Simulation summary

## cubic ZnTe (F-43m), phosphorus–aluminum defect pair (P_Te–Al_Zn)
DFT-HSE06 results
pairing energy ((Al_Zn–P_Te) (q = 0) formed from Al_Zn (q = +1) + P_Te (q = -1), isolated defects minus complex): 0.61 eV

## α-quartz GeO2 (P3121), vacancy–phosphorus defect pair (V_Ge–P_Ge)
PBE0 results
remark: the host may rearrange around P_Ge–v_Ge(0); P_Ge–v_Ge can rearrange into a lower defect; v_Ge can rearrange into a lower defect
pairing energy ((P_Ge–V_Ge) (q = 0) formed from P_Ge (q = +1) + V_Ge (q = -1), isolated defects minus complex): 2.04 eV

## alpha-quartz SiO2, gallium–boron defect pair (Ga_Si–B_Si)
DFT-r2SCAN results
pairing energy ((B_Si–Ga_Si) (q = -1) formed from B_Si (q = 0) + Ga_Si (q = -1), isolated defects minus complex): 0.68 eV
pairing energy ((B_Si–Ga_Si) (q = -2) formed from B_Si (q = -1) + Ga_Si (q = -1), isolated defects minus complex): -0.98 eV

## α-Al2O3 (R-3c), Cl on O's site next to a vacancy of Al
PBE0 results
remark: Cl_O–v_Al(+3) can rearrange into a lower defect; Cl_O–v_Al can rearrange into a lower defect; v_Al(+2) can rearrange into a lower defect; the host may rearrange around v_Al(+2); v_Al can rearrange into a lower defect
pairing energy ((Cl_O–V_Al) (q = +3) formed from Cl_O (q = +1) + V_Al (q = +2), isolated defects minus complex): 2.53 eV

## tetragonal HfSiO4 (I41/amd), silicon–nitrogen defect pair (Si_Hf–N_O)
PBE0 results
remark: N_O–Si_Hf(+5) may not be converged; N_O(+5) may not be converged; the host may rearrange around N_O(+5)
pairing energy ((N_O–Si_Hf) (q = +5) formed from N_O (q = +5) + Si_Hf (q = 0), isolated defects minus complex): 3.35 eV

## wurtzite GaN, lithium–cadmium defect pair (Li_i–Cd_Ga)
DFT-HSE06 results
pairing energy ((Cd_Ga–Li_i) (q = +1) formed from Cd_Ga (q = 0) + Li_i (q = +1), isolated defects minus complex): 0.16 eV
pairing energy ((Cd_Ga–Li_i) (q = 0) formed from Cd_Ga (q = -1) + Li_i (q = +1), isolated defects minus complex): 0.61 eV

## 4H-SiC, nitrogen–nitrogen defect pair (N_C–N_C)
DFT-HSE06 results
pairing energy ((N_C–N_C) (q = +2) formed from N_C (q = +1) + N_C (q = +1), isolated defects minus complex): -0.48 eV
pairing energy ((N_C–N_C) (q = 0) formed from N_C (q = +1) + N_C (q = +1) + 2 e⁻, isolated defects minus complex): 0.15 eV

## wurtzite AlN, zirconium–silicon defect pair (Zr_Al–Si_Al)
DFT-HSE06 results
pairing energy ((Si_Al–Zr_Al) (q = +2) formed from Si_Al (q = +1) + Zr_Al (q = +1), isolated defects minus complex): -0.48 eV
pairing energy ((Si_Al–Zr_Al) (q = +1) formed from Si_Al (q = +1) + Zr_Al (q = 0), isolated defects minus complex): 0.21 eV
pairing energy ((Si_Al–Zr_Al) (q = 0) formed from Si_Al (q = +1) + Zr_Al (q = -1), isolated defects minus complex): 0.74 eV